Computed values

| Crystal | Space group | System | Functional | Mean nearest-neighbour (NN) spacing [Å] | Slab thickness d between the centres of the outermost atoms [Å] | Minimum nearest-neighbour distance [Å] |
|---|---|---|---|---|---|---|
| YRuSi | Pnma, No. 62 | (010) face, slab thickness = 8.6 Å | r2SCAN | 2.551 | 6.611 | 2.394 |
| CaMgGa2 | Fm-3m | (110) surface, 7.3 Å film | r2SCAN | 2.916 | 5.539 | 2.790 |